With AM05, we obtain for B2 CdAu (Pm-3m) a bulk modulus of 123 GPa.